First-principles data

compound & symmetry & system & method & remark & result \\
\hline
amorphous oxide with a metal composition of In:Ga:Zn = 2:3:1 & - & O atom (bonded to 2 Ga and 1 Zn; 3.54 Å from the defect) at interstitial H (charge +1; as a hydroxyl; nearest metals Ga at 2.5 Å, In at 2.6 Å, In at 2.8 Å, In at 2.8 Å and In at 3.1 Å) & LAK on r2SCAN geometries & such values missed their lab check; a learned potential made the glass & ¹⁷O quadrupolar coupling constant C_Q -4.09 MHz \\
threefold-coordinated Ge atom with one dangling bond and three O neighbours, near the interface between GeO2 and Ge(001) & - & 3.7 Å into the amorphous GeO2 from interface 2, total charge 0, reaction: Ge-H + HCl → Ge-Cl + H2 & r2SCAN+rVV10 + transition-state theory with a kT/h prefactor & one path at one site in one model; an end point may not be fully relaxed; not checked against measurements & log10 of the reverse-reaction rate per second with zero-point vibrational energy correction, 125 °C -12.1; log10 of the reverse-reaction rate per second with zero-point vibrational energy correction, 400 °C -1.7 \\
Hf1 O2 & Pca21 & polar orthorhombic structure with a > c > b, (110) plane sheared in the [001] direction, all other stresses relaxed to zero & DFT-PBEsol & the same calculation in r2SCAN missed its lab check; the functionals may not fail in the same way & theoretical shear strength at the first true-stress peak 7.54 GPa \\
amorphous In-Ga-Zn oxide (In:Ga:Zn = 3:2:1) & - & In atom (bonded to 6 O; 2.86 Å from the defect) at interstitial H (charge -1; as a hydroxyl; nearest metals Ga at 2.3 Å, In at 2.3 Å, In at 2.6 Å, In at 2.9 Å and Ga at 2.9 Å) & DFT-r2SCAN & not checked against measurements; a learned potential made the glass; it may ionize in a larger cell; metals trap two of the electrons, and in HSE06 such forms are almost never as stable as charge +1; without the cell's charged background, about 0.2 eV higher per unit of positive charge; with the core hole its sign may differ & In 1s binding energy shift in the initial-state approximation, relative to the In mean in the pristine film -0.23 eV; In 1s binding energy shift in the initial-state approximation, relative to the same atom without the defect -0.02 eV \\
AbC/BcA-stacked SnSSe over PtSe2 (Se, Sn and S planes from the bottom up) & - & stacking order: bottom → top, anions: uppercase, in-plane lattices: strained to match & HSE06 on r2SCAN+rVV10 geometries & not checked against measurements & theoretical band gap 1.21 eV \\
β-Ga2O3 & C2/m & S on O's site, charge +3, spin 1/2, on the O site with 3 Ga at a mean 1.91 Å, about C1 symmetry, nucleus: O with 1 S at 1.58 Å and 1 Ga at 2.02 Å, 1.58 Å from the atom with the most spin & DD-PBE0 on HSE06 geometries & this charge is never the stable one & isotropic hyperfine parameter a for ¹⁷O -19.7 MHz; electron–nuclear dipolar coupling constant T for ¹⁷O (A∥ = A_iso + 2T) -31.2 MHz; CQ(¹⁷O) -9.31 MHz; spin density integrated over the atom's Voronoi cell 0.171 electrons \\
bare zinc-blende ZnS(110) & - & Si atom (bonded to 3 C and Cl) of intact adsorbed SiMe3Cl, θ = 0.82 nm⁻² & r2SCAN ΔSCF on r2SCAN+rVV10 geometries & its lab check passed, but had no case like this & EB(Si 2p3/2) (adsorbate-free surface E_vac = 0, calibrated to one experimental line) 106.91 eV \\
gaseous BMe2(NSi2H6) & - & name: (disilylamino)dimethylborane & binary-encounter-Bethe (BEB) theory on G0W0 levels//ωB97X-D3(BJ) & not checked against measurements & total electron ionization cross section at 100 eV 18.1 Å²; total electron ionization cross section at 200 eV 13.9 Å²; total electron ionization cross section at 500 eV 7.92 Å²; total electron ionization cross section at 1000 eV 4.74 Å² \\
α-cristobalite SiO2(101) with 4.9 single Si-OH groups per nm² & - & reaction O-Fe(iPr-amd)* + H2S → O-Fe(SH)* + HiPr-amd (co-reactant's ligand exchange; following O-H* + Fe(iPr-amd)2 → O-Fe(iPr-amd)* + HiPr-amd; the grafted Fe is bonded to one O and one OH of the surface; iPr-amd = N,N'-diisopropylacetamidinato), A = 1.63 nm² per surface cell & RPBE//r2SCAN+rVV10 & r2SCAN+rVV10 missed its lab check on barriers & Ea from the adsorbed state 0.23 eV; ETS relative to separated reactants 0.04 eV; reverse barrier from the adsorbed products 1.13 eV; energetic span of the reaction path, desorption included (largest rise from any state to a later one) 0.48 eV \\
outward diffusive transport of F at the mixed Si–Ti termination of TiSi(210) & - & axes b < c < a, the most weakly bound atom of an adsorbed layer of 5.1 F atoms/nm² (5 per cell), with the others left on the surface, from its most stable site up to 2.15 Å deep to that on the surface & r2SCAN+rVV10 on rescaled rev-vdW-DF2 geometries & not checked against measurements & Ea (overall, without ZPE) 0.43 eV \\
one Ru_Ti substitutional defect at 2.2 Å depth under the TiN(100) surface & - & - & BEEF-vdW on rescaled rev-vdW-DF2 geometries & the same calculation in rev-vdW-DF2 missed its lab check on pure metals & Ru-for-Ti substitution energy vs. solid ruthenium and titanium 4.62 eV; energy of segregation from the corresponding site 4.2 Å deep to this site (negative if favorable) -0.49 eV \\
amorphous In-Ga-Zn oxide (In:Ga:Zn = 1:3:6) & - & Zn atom (bonded to 5 O; 3.90 Å from the defect) at an O vacancy (charge 0; the missing O was bonded to 2 Ga and 1 Zn; nearest metals Ga at 1.0 Å, Ga at 2.0 Å, Zn at 2.4 Å, Zn at 3.1 Å and Zn at 3.6 Å) & DFT-r2SCAN & such values missed their lab check; a learned potential made the glass & ⁶⁷Zn NQCC (C_Q) 9.7 MHz; asymmetry parameter η of the electric field gradient tensor 0.43 \\
bulk MnCl2 crystal & R-3m & etch reaction MnCl2(s) + 2 CH3COOH(g) → Mn(CH3COO)2(g) + 2 HCl(g) & ωB97M-V//r2SCAN+rVV10 & only r2SCAN+rVV10 has a lab check's verdict & energy of the overall reaction per atom removed 2.73 eV \\
α-Al2O3 & R-3c & Ca on Al's site next to N on O's site, charge +1, spin 1/2, about C1 symmetry & DD-PBE0 on HSE06 geometries & this charge is never the stable one & total net spin on aluminum atoms 0.02 electrons; total net spin on calcium atoms 0.00 electrons; total net spin on nitrogen atoms 0.62 electrons; total net spin on oxygen atoms 0.36 electrons \\
TaN & Fm-3m & cleavage on the (110) plane, cut between atomic planes 1.55 Å apart, with Ta and N outermost on both sides & RPBE on rescaled r2SCAN geometries & not checked against measurements; in r2SCAN the structure is unstable, or nearly so, even before it's strained; the slab has begun to turn into another phase & unrelaxed work of separation (both surfaces combined) 4.09 J/m² \\
transfer of one hydrogen atom from SiH4* to the surface, leaving SiH3*, on NiSi(111) (Ni/Si-terminated, 1.7 preadsorbed CH2CHCH2/nm²) & - & in-plane cell area 1.16 nm² & rev-vdW-DF2 & this method missed its lab check on clean surfaces' barriers; it may split as it lands & intrinsic activation energy of the surface step, from the adsorbed reactant 0.12 eV \\